Computed values

Within a constant relaxation time in r2SCAN with spin-orbit coupling, Hg2TeS in I-42d, #122 (temperature: 300, doping: 20) is found to have a CRTA Seebeck coefficient α at a p-type carrier density of 10²⁰ cm⁻³ and 300 K of 115 uV/K.